MACE-MPA-0+D3(BJ) (machine-learned potential) gives Zn2ZrTiO6 (space group C2/m) (remark: doubtful: the cell and its end members may not have kept one structure) a mixing enthalpy with respect to C2/m ZnZrO3 and C2/m ZnTiO3 of 14.75 meV atom⁻¹.